First-principles data

PtSr$_2$H$_4$ (I4/mmm)
functional: hybrid DFT (HSE06)
computed smallest direct gap: 1.877 eV

Ga$_4$InCuTe$_8$ (P$\bar{4}$2m)
functional: hybrid DFT (HSE06)
computed smallest direct gap: 1.075 eV